HSE06+D3 predicts that Zn3BeSe4 in I-42m has a net magnetic moment of 0.00 μB per atom. HSE gives Zn2SiSe4 in I-42m a net magnetic moment of 0.00 μB per atom. r²SCAN predicts that CuAg5 in P4/mmm has a net magnetic moment of 0.00 μB per atom. r²SCANh gives Sr20Au7GaO32 in I-42m a net magnetic moment of 0.00 μB per atom. HSE gives Zn4CoFe4Rh3O16 in C2/m a net magnetic moment of 0.00 μB per atom. HSE predicts that Mg2Ge3O8 in P63mc has a net magnetic moment of 0.00 μB per atom. r²SCAN predicts that Zr2Be2Zn in Cmmm has a net magnetic moment of 0.00 μB per atom. r²SCAN gives Mg15Hf48CrN16 in Fmm2 (remark: the magnetic order is undecided) a net magnetic moment of 0.00 μB per atom. GGA-PBEsol gives HfPtGe in Pnma a net magnetic moment of 0.00 μB per atom. r²SCAN+rVV10 predicts that Sc3SbN2 in P63/mmc has a net magnetic moment of 0.00 μB per atom. r²SCANh gives Ca7GeTa12O38 in R3 a net magnetic moment of 0.00 μB per atom. r²SCAN predicts that LaWBO6 in P21 has a net magnetic moment of 0.00 μB per atom. r²SCAN+rVV10 gives MnTiSe4 in P2/m (remark: the magnetic order is undecided) a net magnetic moment of 0.51 μB per atom. r²SCAN+rVV10 gives alpha-RuP4 in P21/c a net magnetic moment of 0.00 μB per atom. r²SCAN+rVV10 gives Zr5Sn3 in P63/mcm a net magnetic moment of 0.00 μB per atom. HSE predicts that SrPb3S4 in R-3m has a net magnetic moment of 0.00 μB per atom. r²SCAN+rVV10 gives Y3InN2 in P63/mmc a net magnetic moment of 0.00 μB per atom. r²SCAN predicts that Sc4NiGe8 in Pmm2 has a net magnetic moment of 0.00 μB per atom. r²SCAN predicts that PuHgBi2 in P4/nmm has a net magnetic moment of 0.00 μB per atom. r²SCAN gives Zr2Co in Fd-3m (remark: the magnetic order is undecided) a net magnetic moment of 0.00 μB per atom. r²SCAN predicts that AcSi2 in I41/amd has a net magnetic moment of 0.00 μB per atom. r²SCAN gives ScTi3C4 in Pm-3m a net magnetic moment of 0.00 μB per atom. r²SCAN+rVV10 gives CsInTe in Cmcm a net magnetic moment of 0.00 μB per atom. r²SCAN predicts that NaGaSiO4 in Pna21 has a net magnetic moment of 0.00 μB per atom.